{"compound": "ZnAs2O4", "space_group": "P21/c", "method": "r²SCAN+D4", "bulk modulus [GPa]": 37}
{"compound": "Hf4MoIr3", "space_group": "#139", "method": "r2SCAN", "bulk modulus [GPa]": 212}
{"compound": "Cs4Mn3Cl10", "space_group": "I4/mmm", "method": "r²SCAN+U+rVV10", "bulk modulus [GPa]": 30}
{"compound": "LiRu2B2", "space_group": "#65", "method": "r2SCAN", "bulk modulus [GPa]": 169}
{"compound": "Cu8Mg16In7TaSe32", "space_group": "#1", "method": "r²SCAN+rVV10", "bulk modulus [GPa]": 55}
{"compound": "GeSb4S8", "space_group": "#216", "method": "r²SCAN+rVV10", "bulk modulus [GPa]": 42}
{"compound": "NaLa2Se3", "space_group": "P-3m1", "method": "r²SCAN+rVV10", "bulk modulus [GPa]": 47}
{"compound": "tungsten digermanide", "space_group": "#139", "method": "r2SCAN", "bulk modulus [GPa]": 191}
{"compound": "CuCoO2 delafossite", "method": "r2SCAN", "bulk modulus [GPa]": 206}
{"compound": "Fe6Ge2B", "space_group": "#189", "method": "r2SCAN", "bulk modulus [GPa]": 180}
{"compound": "Fe3Zn5", "space_group": "#65", "method": "r2SCAN", "bulk modulus [GPa]": 126}
{"compound": "ordered AgInTe0.5S1.5", "space_group": "#5", "method": "r²SCAN+rVV10", "bulk modulus [GPa]": 55}
{"compound": "ScZr3", "space_group": "#221", "method": "r2SCAN", "bulk modulus [GPa]": 80}
{"compound": "Ge(TeO3)2", "space_group": "P21/c", "method": "r2SCAN", "bulk modulus [GPa]": 39}
{"compound": "Sr5Bi2Te2S6", "space_group": "#164", "method": "r²SCAN+rVV10", "bulk modulus [GPa]": 41}
{"compound": "InTa2Se4", "space_group": "#194", "method": "r²SCAN+rVV10", "bulk modulus [GPa]": 54}
{"compound": "Cu3GeTe4", "space_group": "#121", "method": "r²SCAN+rVV10", "bulk modulus [GPa]": 61}
{"compound": "AlB2-type NbB2", "space_group": "P6/mmm", "method": "LDA", "bulk modulus [GPa]": 315}
{"compound": "Cu2HgSnTe4", "space_group": "#82", "method": "r²SCAN+rVV10", "bulk modulus [GPa]": 52}
{"compound": "NaGaP", "space_group": "#12", "method": "PBEsol", "bulk modulus [GPa]": 41}
{"compound": "Mg3MoN4", "space_group": "#31", "method": "r²SCAN+rVV10", "bulk modulus [GPa]": 130}
{"compound": "Sc12MgCo5", "space_group": "#71", "method": "r2SCAN", "bulk modulus [GPa]": 70}
{"compound": "ordered InSb0.125As0.875", "space_group": "#216", "method": "r²SCAN+rVV10", "bulk modulus [GPa]": 58}
{"compound": "Ti6O7", "space_group": "#2", "method": "r2SCAN", "bulk modulus [GPa]": 214}
{"compound": "stannous hydrogen phosphate", "space_group": "#14", "method": "r²SCAN+rVV10", "bulk modulus [GPa]": 33}
{"compound": "NaSr2Si3O8(OH)", "space_group": "P-1", "method": "r2SCAN", "bulk modulus [GPa]": 81}
{"compound": "BiSnO2Cl", "space_group": "#63", "method": "r²SCAN+rVV10", "bulk modulus [GPa]": 63}
{"compound": "K2ZnSe2", "space_group": "#72", "method": "r2SCAN", "bulk modulus [GPa]": 24}
{"compound": "Ag2HgSiTe4", "space_group": "#121", "method": "r²SCAN+rVV10", "bulk modulus [GPa]": 48}
{"compound": "Mg2HgS3", "space_group": "#36", "method": "r²SCAN+rVV10", "bulk modulus [GPa]": 61}
{"compound": "MnGe(BO3)2", "space_group": "#148", "method": "r²SCAN+U", "bulk modulus [GPa]": 168}
{"compound": "NiOs2O6", "space_group": "#150", "method": "r2SCAN", "bulk modulus [GPa]": 255}